Calculated properties

Task: estimate the HSE06 result for the O-site N dopant in a-InGaZnO₄ (O site, d(O–In) = 2.06, 2.21, 2.24 Å and d(O–Zn) = 2.16 Å in the defect-free structure) (remark: a learned potential made the glass; not checked against measurements, and a related check on crystals missed; a single hole may be bound too weakly; one site in one model; includes a lasting rearrangement of the glass).
Answer: effective electron–electron correlation energy U 0.51 eV